Computed values

formula  case  theory  remark  result
reduced-density amorphous InGaZnO₄ (ρ = 5.24 g cm⁻³)  In atom (bonded to 5 O; 3.12 Å from the defect) at an O vacancy (charge +2; the missing O was bonded to 2 In and 2 Zn; nearest metals Zn at 2.3 Å, Zn at 3.1 Å, In at 3.1 Å and In at 3.2 Å)  r2SCAN  such values missed their lab check, which had only other elements; a learned potential made the glass  quadrupole coupling C_Q of ¹¹⁵In -282 MHz; field-gradient asymmetry η 0.48
In₂O₃ in the amorphous state  In atom (bonded to 6 O; to 5 O without the defect; 2.70 Å from the defect) at an O vacancy holding two H (charge 0; as two H on metals; the missing O was bonded to 4 In; nearest metals In at 1.8 Å, In at 2.4 Å, In at 2.5 Å, In at 3.1 Å and In at 3.7 Å)  r2SCAN  such values missed their lab check, which had only other elements; a learned potential made the glass  quadrupole coupling C_Q of ¹¹⁵In -222 MHz; field-gradient asymmetry η 0.72
a-In-Zn-O (cation ratio In:Zn = 2:1)  In atom (bonded to 5 O at 2.13 to 2.20 Å), quenched sample no. 1, free of defects  r2SCAN  such values missed their lab check, which had only other elements; a learned potential made the glass  quadrupole coupling C_Q of ¹¹⁵In 262 MHz; field-gradient asymmetry η 0.38
amorphous In-Ga-Zn oxide (In:Ga:Zn = 3:1:1)  In atom (bonded to 5 O at 2.09 to 2.30 Å), defect-free, quenched sample 4  HSE06 on r2SCAN geometries  such values missed their lab check, which had only other elements; a learned potential made the glass  quadrupole coupling C_Q of ¹¹⁵In -172 MHz